1. N substituting for O, with extra H, close to the interface of amorphous Al2O3 with bixbyite-type In2O3(001), 2.5 Å into the bixbyite In2O3 from interface 1: hybrid DFT (HSE06) (remark: one site in one model; not checked against measurements) binding energy (positive if bound) relative to interstitial H 7.3 Å into the bixbyite In2O3 (Fermi level at the CBM of bixbyite In2O3) 1.07 eV